Computed values

We ran r2SCAN on SrMg5In2 (Immm) and found that its calculated band gap is 0.00 eV. When a (001)-oriented surface of KScTi2O6 (C2/c) (film thickness 8.8 Å) is calculated with WC, the calculated band gap is 3.35 eV. When a (110) slab of IrCu (~8 Å slab cut parallel to {110} of the tetragonal parent structure, with Ag occupying the outermost Cu sites) is calculated with HSE06, the calculated band gap is 0.00 eV. We ran vdW-DF-cx on a (100)-oriented surface of CaScSb (I4/mmm) (film thickness 6.7 Å) and found that its calculated band gap is 0.00 eV.